Simulation summary

Calculations on B2FeNi (space group Amm2) with r2SCAN yield a volume of 8.0 Å³ per atom.
With r2SCAN, we obtain for B2CoRu5Sc2 (space group P4/mbm) a volume of 12.9 Å³ per atom.
With r2SCAN, we obtain for SnTa4 (space group C2/m) a volume of 18.7 Å³ per atom.
With r2SCAN, we obtain for Al4CoIr2La (space group R-3m) a volume of 16.9 Å³ per atom.